compound	symmetry	case	functional	remark	E$_{f}$ [eV]
BaPdGa6	P4/mmm	neutral Ga-on-Pd antisite, 32-atom cell, from the pure elements	LDA	doubtful: it includes the strain energy of another functional's geometry	1.2
YAg$_{2}$Si$_{2}$	I4/mmm	neutral silicon interstitial, 25-atom simulation cell, with respect to the elemental phases	optB88-vdW	doubtful: it includes the strain energy of another functional's geometry	3.7
Hf2TaS2Se4	P3m1	neutral Ta vacancy, 36-atom cell, from the pure elements	vdW-DF3-opt2	doubtful: it includes the strain energy of another functional's geometry	3.0
Ti$_{2}$Nb$_{3}$CN$_{4}$	P$\bar{6}$m2	neutral niobium vacancy defect (site 2 of 2), 40-atom simulation cell, with respect to the elemental phases	r²SCAN	-	3.6
beta-LiPb	-	neutral antisite lithium on the lead sublattice, in the lead-rich limit, using a cell of 32 atoms	vdW-DF	-	0.6
KCdCO$_{3}$F	P$\bar{6}$c2	neutral fluorine vacancy defect, 42-atom simulation cell, with respect to the elemental phases	PBEsol	-	5.0
Al$_{3}$B$_{2}$P$_{3}$As$_{2}$	R3m	neutral antisite arsenic on the aluminum sublattice (next to 3 As and 1 P), 70-atom simulation cell, with respect to the elemental phases	r²SCAN	-	2.5
Ti$_{3}$VC$_{3}$	Cmcm	neutral titanium vacancy defect (site 2 of 2), 28-atom simulation cell, with respect to the elemental phases	optB88-vdW	doubtful: it includes the strain energy of another functional's geometry	6.7
PdCuSn$_{4}$	Fmmm	neutral palladium vacancy defect, 24-atom simulation cell, with respect to the elemental phases	optB88-vdW	doubtful: it includes the strain energy of another functional's geometry	1.0
Na2CS3	C2/c	neutral Li interstitial, 36-atom cell, from the pure elements	PBEsol	-	-0.7
Cu$_{9}$ZnGa$_{2}$	P4/mmm	neutral antisite zinc on the copper sublattice (site 3 of 4), 48-atom simulation cell, with respect to the elemental phases	PET-OMat-S (machine-learned potential)	-	0.1
Pd$_{5}$Bi$_{2}$	P$\bar{1}$	neutral palladium vacancy defect (site 2 of 4), in the bismuth-rich limit, using a cell of 28 atoms	PBEsol	-	0.1
MgLaCuGa	F$\bar{4}$3m	neutral gallium vacancy defect, 32-atom simulation cell, with respect to the elemental phases	PET-OMAD-S (machine-learned potential)	-	0.9
BaWN3	P1	neutral Ba vacancy (site 1 of 2), 30-atom cell, from the pure elements	r²SCAN	doubtful	5.5
TaWMo5	I4mm	neutral W vacancy, 35-atom cell, from the pure elements	PBEsol	-	3.9
Sc$_{2}$Pt$_{4}$ZnSi$_{3}$	P$\bar{4}$m2	neutral antisite zinc on the silicon sublattice (8-fold site), 30-atom simulation cell, with respect to the elemental phases	r²SCAN	-	0.5